Calculated properties

When an isolated 0.78 nm thick (001) slab of tetragonal MoSi2 (space group #139) (6 atomic layers, both faces Si-terminated and cut 1.29 Å above the next Mo layer, with 9.7 Cl atoms/nm² adsorbed in an ordered layer on the top face, 300 K, current along [110]) is calculated with PBEsol on rescaled r2SCAN geometries (remark: not checked against measurements; the adsorbed atoms are so close that they probably repel and overlap), the G_ball/W (ΔE_F = -0.2 eV) is 4.91 G₀/nm, the G_ball/W (ΔE_F = -0.1 eV) is 4.85 G₀/nm, the G_ball/W (ΔE_F = +0.1 eV) is 7.48 G₀/nm and the G_ball/W (ΔE_F = +0.2 eV) is 5.32 G₀/nm.